{"compound": "amorphous InGaZnO4 of low density (5.53 g/cm³)", "system": "O atom (bonded to 1 Ga and 2 Zn; 3.73 Å from the defect) at an O vacancy (charge +2; the missing O was bonded to 2 In and 1 Zn; nearest metals In at 2.2 Å, In at 2.4 Å, Zn at 2.6 Å, Zn at 3.7 Å and Zn at 3.7 Å)", "method": "DFT (r2SCAN)", "remark": "not checked against measurements; a learned potential made the glass; without the cell's charged background, about 0.2 eV higher per unit of positive charge; with the core hole its sign may differ", "initial-state O 1s binding-energy shift (relative to its element's mean in the defect-free film) [eV]": 0.21, "initial-state O 1s binding-energy shift (relative to the same atom without the defect) [eV]": 0.24}
{"compound": "a-SiO2 (4.1 OH/nm²)", "system": "reaction O-H* + Ru(acac)3 → O-Ru(acac)2* + Hacac (Ru(acac)3 = tris(acetylacetonato)ruthenium) at a full inhibitor layer of (dimethylamino)trimethylsilane (bound by SiMe3(NMe2) + H* → SiC3H9* + C2H7N; 2.8 per nm²), 1.45 nm² cell, gas at 10 Pa", "method": "transition-state theory on optB88-vdW//r²SCAN+rVV10", "remark": "not checked against measurements; from a constrained structure, not a true saddle; one patch of a glass that a learned potential made; the slab has a lower form; with estimated vibrations", "log10 of the reaction probability per collision (250 °C)": -34.9}